Calculated properties

formula	symmetry	system	theory	remark	result
CoTeBr	P21/m	on the lattice of CoTeI	HSE06	-	computed lowest direct band-gap energy E$_{dir}$ 1.567 eV
MnTl$_2$SiTe$_4$	I-42m, #121	-	PBEsol	-	incompressibility 28 GPa
LaAuGa6	P4/mmm	-	vdW-DF3-opt2	doubtful: it includes the strain energy of another functional's geometry	E$_f$ -0.43 eV per atom
Hg$_2$ZrSb	I-4m2, #119	-0.8% biaxial strain in the (001) plane	SCAN+rVV10	-	computed band gap 0.00 eV